DFT results

RhCuAg₂ [Cmmm] was studied in DFT-LDA, where its electronic density of states near the Fermi level (within about 0.4 eV) equals 0.658 states/eV per atom.